DFT results

formula  symmetry  case  functional  height h above the ideal (unrelaxed) terrace [Å]  nearest P–Ru separation [Å]
Ru  P6$_{3}$/mmc, no. 194  atomic P adsorbate on the (0001)-oriented surface, P in a mid-terrace hcp site, bound to 3 terrace Ru atoms, one P per 8.1 Å of step, close-packed A step (square microfacet), unreconstructed vicinal (01-19) surface, alternating A and B steps, mean terrace width 10.5 Å  PBEsol  1.57  2.28